Calculated properties

Compound & Space group & System & Method & Remark & Result & observed \\
\hline
TaTi2CN2 & P3m1 & - & MACE-MPA-0 (machine-learned potential) & - & elastic stiffness c44 28.08 GPa; Poisson's ratio (Voigt–Reuss–Hill average) 0.355 & - \\
YGaAl2N4 & P-42m & - & PET-OMAD-S (machine-learned potential) & - & elastic stiffness c44 53.62 GPa & - \\
Cd3Hg3Se2Te4 & P3m1 & - & Stillinger-Weber (force field) & - & elastic stiffness c44 17.10 GPa & - \\
SrNbO2S & P4/mmm & - & MACE-MPA-0 (machine-learned potential) & - & elastic stiffness c44 24.37 GPa; Poisson's ratio (Voigt–Reuss–Hill average) 0.311; longitudinal sound velocity v$_{l}$ (polycrystalline) 6.231 km s⁻¹; polycrystalline shear wave velocity 3.266 km s⁻¹; θ$_{D}$ from elastic constants 425.8 K & - \\
Mo & Im-3m & - & DFT (PBE) & - & elastic stiffness c44 99.57 GPa; Poisson's ratio (Voigt–Reuss–Hill average) 0.304; longitudinal sound velocity v$_{l}$ (polycrystalline) 6.425 km s⁻¹; polycrystalline shear wave velocity 3.410 km s⁻¹; θ$_{D}$ from elastic constants 452.2 K & C44 110 GPa (bcc), Poisson's ratio 0.3 (bcc, polycrystal, from sound speeds), longitudinal speed of sound 6.29 km/s (293 K), transverse speed of sound 3.487 km/s (298 K, quasi-isotropic), Debye temperature 379 K (calorimetric) \\
KCo2Al9 & P6/mmm & - & MACE-MPA-0 (machine-learned potential) & - & elastic stiffness c44 56.88 GPa; Poisson's ratio (Voigt–Reuss–Hill average) 0.242; longitudinal sound velocity v$_{l}$ (polycrystalline) 6.500 km s⁻¹; polycrystalline shear wave velocity 3.793 km s⁻¹; θ$_{D}$ from elastic constants 478.8 K & - \\
indium cobalt antimonide (InCo$_{2}$Sb) & #187 & - & SevenNet-0 (machine-learned potential) & doubtful: it relaxed to a cell whose proportions differ from the given one's by over 8% & elastic stiffness c44 58.01 GPa; Poisson's ratio (Voigt–Reuss–Hill average) 0.373; longitudinal sound velocity v$_{l}$ (polycrystalline) 4.354 km s⁻¹; polycrystalline shear wave velocity 1.960 km s⁻¹; θ$_{D}$ from elastic constants 254.9 K & - \\
AlSbSeTe2 & R3m & - & DFT (LDA) & - & elastic stiffness c44 13.82 GPa; Poisson's ratio (Voigt–Reuss–Hill average) 0.299 & - \\
Ge$_{3}$C & #164 & - & PET-MAD-S 1.6 (machine-learned potential) & - & elastic stiffness c44 44.48 GPa & - \\
Ti$_{7}$CN$_{6}$ & #166 & - & PET-OMat-S (machine-learned potential) & - & elastic stiffness c44 172.2 GPa; Poisson's ratio (Voigt–Reuss–Hill average) 0.251; longitudinal sound velocity v$_{l}$ (polycrystalline) 9.589 km s⁻¹; polycrystalline shear wave velocity 5.529 km s⁻¹; θ$_{D}$ from elastic constants 856.9 K & - \\
Ga$_{2}$AsSb & #115 & - & PET-OMat-S (machine-learned potential) & - & elastic stiffness c44 40.64 GPa; Poisson's ratio (Voigt–Reuss–Hill average) 0.240; empirically predicted hardness H$_{V}$ 4.776 GPa; longitudinal sound velocity v$_{l}$ (polycrystalline) 4.215 km s⁻¹; polycrystalline shear wave velocity 2.467 km s⁻¹; θ$_{D}$ from elastic constants 272.0 K & - \\
scandium gallium nitride (ScGaN$_{2}$) & #123 & in the ScInN$_{2}$ lattice & PET-OMAD-S (machine-learned potential) & - & elastic stiffness c44 128.3 GPa & - \\